DFT results

Q: What does DFT (r2SCAN) give for Pd_Ba in rhombohedral TiBaO3 in R3m?
A: The Bader charge of the Pd atom in charge state +2 is 1.38 e, the Bader charge of the Pd atom in charge state +1 is 1.13 e, the Bader charge of the Pd atom in charge state 0 is 0.84 e, the Bader charge of the Pd atom in charge state -1 is 0.65 e and the Bader charge of the Pd atom in charge state -2 is 0.29 e.

Q: What does DFT (r2SCAN) give for Pd on Al's site in Al7BN8 in Cm (an ordered alloy, on the 4b site with 4 N neighbours at a mean 1.90 Å) (remark: this charge state isn't settled)?
A: The Bader charge of the Pd atom in charge state -1 is 0.43 e.

Q: What does r2SCAN+rVV10 give for Pd_i in BiSbTe3 in P2/m (an ordered alloy)?
A: The Bader charge of the Pd atom in charge state 0 is -0.27 e.